Compound & Space group & Case & Functional & Remark & Result \\
\hline
B$_{3}$AlP$_{3}$As & Amm2 & - & HSE06 & - & lowest optical phonon at the zone centre (negative if imaginary) 79.04 cm⁻¹ \\
SrAuZn$_{2}$Ga & I4mm & - & PBEsol & - & lowest optical phonon at the zone centre (negative if imaginary) 53.30 cm⁻¹ \\
Na$_{3}$HF$_{2}$ & Immm & - & LDA & - & lowest optical phonon at the zone centre (negative if imaginary) 161.1 cm⁻¹ \\
Ga$_{2}$Sb & P6$_{3}$/mmc & under uniaxial strain of -1.2% in the [0001] direction & HSE06 & - & lowest optical phonon at the zone centre (negative if imaginary) -34.14 cm⁻¹ \\
HfCo$_{2}$Au & P4/mmm & - & PBEsol & - & lowest optical phonon at the zone centre (negative if imaginary) 110.6 cm⁻¹ \\
LaHBrI & R3m & at a pressure of 2 GPa & r2SCAN+D3(BJ) & - & lowest optical phonon at the zone centre (negative if imaginary) 87.91 cm⁻¹ \\
CdCl3 & C2 & - & PBEsol & - & lowest optical phonon at the zone centre (negative if imaginary) 26.43 cm⁻¹; mean electronic relative permittivity 3.012; long-wavelength refractive index (mean over directions) 1.736 \\
Gd$_{3}$ScO & Pm$\bar{3}$m & under biaxial strain of +2.4% in the (001) plane & MACE-MPA-0 (machine-learned potential) & not the ground state & lowest optical phonon at the zone centre (negative if imaginary) 81.39 cm⁻¹ \\